DFT results

[DFT (r2SCAN)] Ti3MnFe2N (Fd-3m): mean atomic volume = 12.3 Å^3/atom
[DFT (r2SCAN)] Hf2GeO2 (Imma), no spin: mean atomic volume = 15.9 Å^3/atom
[hybrid DFT (HSE06)] BeInAl2SiN5 (P21): mean atomic volume = 10.3 Å^3/atom
[DFT (r2SCAN)] CaBe5P4 (P21/c): mean atomic volume = 14.7 Å^3/atom
[DFT (r2SCAN)] CaSn8 (R-3m): mean atomic volume = 34.2 Å^3/atom
[DFT (r2SCAN)] WGa (Pbcm): mean atomic volume = 17.6 Å^3/atom
[DFT (r2SCAN)] Zn3MoO5 (P3): mean atomic volume = 11.8 Å^3/atom
[DFT (r2SCAN)] RuReO4 (P21): mean atomic volume = 10.7 Å^3/atom
[hybrid DFT (HSE06)] Bi2CuGaO6 (R3): mean atomic volume = 12.0 Å^3/atom
[DFT (r2SCAN)] Ba2CrRuO6 (P63mc): mean atomic volume = 13.2 Å^3/atom
[DFT (r2SCAN)] PdHfO4 (Pca21): mean atomic volume = 10.9 Å^3/atom
[DFT (r2SCAN)] Zr5GaBi (P-6): mean atomic volume = 22.4 Å^3/atom